MACE-MPA-0 (machine-learned potential) run on intermetallic AgCuAl2 (space group P4/mmm) finished: VRH shear modulus G = 23.24 GPa, Hill Young's modulus EH = 64.60 GPa, C11 = 144.1 GPa, C12 = 82.45 GPa, C13 = 82.84 GPa, C33 = 108.7 GPa